- Al2Y (space group Fd-3m, no. 227): RPBE + defect scattering theory (remark: not checked against measurements; this defect holds the excess only below a site fraction of about 1e-11 at 400 °C) vacancy resistivity per at.% of Y in excess of stoichiometry, dilute limit, for vacant Al sites 82.2 μΩ cm